Simulation summary

| Crystal | Case | Functional | Remark | Magnitude of the difference between its faces' vacuum levels [eV] |
|---|---|---|---|---|
| unsupported 2-cation-layer ZrO₂ (1̄11) slab cleaved from the monoclinic P21/c phase | double-sided H₂O adsorption, 4 per side per 44 Å² cell | PBEsol on r2SCAN+rVV10 geometries | not checked against measurements; some molecules are loosely bound and turn easily; sensitive to the arrangement of H | 0.00 |
| unsupported 8-cation-layer Hf₀.₅Zr₀.₅O₂ (011) slab cleaved from the monoclinic P21/c phase | hafnium and zirconium occupying alternate planes, 4 H₂O added to each face of the 38 Å² cell | r2SCAN on r2SCAN+rVV10 geometries | not checked against measurements; some molecules are loosely bound and turn easily; sensitive to the arrangement of H | 0.05 |
| a free-standing (011) film of 8 cation layers cut from monoclinic (P21/c) HfO2 | with 1 HF taken up on each face per 37 Å² cell | r2SCAN on r2SCAN+rVV10 geometries | not checked against measurements; sensitive to the arrangement of H | 0.00 |